Formula & Symmetry & Functional & Cell parameter a [Å] & c lattice constant [Å] \\
\hline
Cd$_{7}$S$_{5}$Se$_{2}$ & R3m & PBE & 4.247 & 72.91 \\